Crystal; Space group; Method; Energy above the ground-state hull [meV per atom]; Atomization energy per atom [eV atom⁻¹]; Theoretical density [g/cc]
C4H8Br2N4; P21/c; r2SCAN+rVV10; 334; 4.05; 2.20